Computed values

RPBE at r2SCAN's lattice run on 4H-silicon carbide (space group P6_3mc), P on the Si site adjacent to Ti on the Si site, polytype 4H, defect charge +1, local symmetry C1 finished: average distance between the defect P atom and 4 neighboring C atoms = 1.814 angstrom